Computed values

Formula  Space group  Method  Result
Al2Np2O5  P4/mmm  r2SCAN meta-GGA  m*_DOS (electrons) 7.1 m_e; 300 K effective density of conduction-band states NC 4.8e+20 cm⁻³; energy distance to the next-lowest conduction band with the same spin orientation 0.01 eV; mh* 1.2 m_e; density of states effective mass of holes 2.0 m_e; Nv at 300 K 7.3e+19 cm⁻³
triclinic RbLiTeO3·2H2O  P1, triclinic  r2SCAN meta-GGA  m*_DOS (electrons) 1.2 m_e; 300 K effective density of conduction-band states NC 3.4e+19 cm⁻³; energy separation between the two lowest conduction bands 0.29 eV; mh* 4.1 m_e; density of states effective mass of holes 9.8 m_e; Nv at 300 K 7.7e+20 cm⁻³
CaMnSiO4  Cmcm  r2SCAN+U  m*_DOS (electrons) 0.45 m_e; 300 K effective density of conduction-band states NC 7.7e+18 cm⁻³; energy distance to the next-lowest conduction band with the same spin orientation 1.13 eV; mh* 3.5 m_e; density of states effective mass of holes 7.3 m_e; Nv at 300 K 5e+20 cm⁻³
monoclinic K3CeY2S6  C2/m, monoclinic  r2SCAN+rVV10  m*_DOS (electrons) 1.1 m_e; 300 K effective density of conduction-band states NC 2.9e+19 cm⁻³; energy distance to the next-lowest conduction band with the same spin orientation 0.14 eV; energy distance to the bottom of the conduction band of opposite spin 0.06 eV; density of states effective mass of holes 21 m_e; Nv at 300 K 2.3e+21 cm⁻³
orthorhombic CsNbSe3  Cmc2_1, orthorhombic  r2SCAN+rVV10  m*_DOS (electrons) 2.0 m_e; 300 K effective density of conduction-band states NC 6.8e+19 cm⁻³; energy separation between the two lowest conduction bands 0.79 eV; mh* 0.83 m_e; density of states effective mass of holes 0.80 m_e; Nv at 300 K 1.8e+19 cm⁻³
TbCuS2  P21/c  r2SCAN meta-GGA  m*_DOS (electrons) 0.49 m_e; 300 K effective density of conduction-band states NC 8.7e+18 cm⁻³; energy separation between the two lowest conduction bands 0.93 eV; mh* 0.76 m_e; density of states effective mass of holes 1.0 m_e; Nv at 300 K 2.5e+19 cm⁻³
monoclinic CsZn2Br5  P2_1/m, monoclinic  r2SCAN+rVV10  m*_DOS (electrons) 0.39 m_e; 300 K effective density of conduction-band states NC 6.1e+18 cm⁻³; energy separation between the two lowest conduction bands 0.26 eV; mh* 2.6 m_e; density of states effective mass of holes 4.0 m_e; Nv at 300 K 2e+20 cm⁻³
monoclinic Cu2NiF6  C2/c, monoclinic  r2SCAN+U  m*_DOS (electrons) 4.5 m_e; 300 K effective density of conduction-band states NC 2.4e+20 cm⁻³; energy distance to the next-lowest conduction band with the same spin orientation 0.12 eV; mh* 5.0 m_e; density of states effective mass of holes 13 m_e; Nv at 300 K 1.1e+21 cm⁻³
monoclinic SrCa2PbBr8  P2/m, monoclinic  r2SCAN+rVV10  m*_DOS (electrons) 5.7 m_e; 300 K effective density of conduction-band states NC 3.4e+20 cm⁻³; energy separation between the two lowest conduction bands 0.04 eV; mh* 1.2 m_e; density of states effective mass of holes 1.3 m_e; Nv at 300 K 3.6e+19 cm⁻³
orthorhombic Cs2CdHfS4  Fddd, orthorhombic  r2SCAN+rVV10  m*_DOS (electrons) 0.43 m_e; 300 K effective density of conduction-band states NC 7e+18 cm⁻³; energy separation between the two lowest conduction bands 0.43 eV; mh* 3.5 m_e; density of states effective mass of holes 11 m_e; Nv at 300 K 9.6e+20 cm⁻³
triclinic C10H10N2O  P-1, triclinic  r2SCAN+rVV10  m*_DOS (electrons) 5.7 m_e; 300 K effective density of conduction-band states NC 3.4e+20 cm⁻³; energy separation between the two lowest conduction bands 0.11 eV; mh* 6.4 m_e; density of states effective mass of holes 12 m_e; Nv at 300 K 1e+21 cm⁻³
orthorhombic BaYAuTe3  Cmcm, orthorhombic  r2SCAN+rVV10  m*_DOS (electrons) 1.0 m_e; 300 K effective density of conduction-band states NC 2.6e+19 cm⁻³; energy separation between the two lowest conduction bands 0.09 eV; mh* 0.37 m_e; density of states effective mass of holes 0.45 m_e; Nv at 300 K 7.5e+18 cm⁻³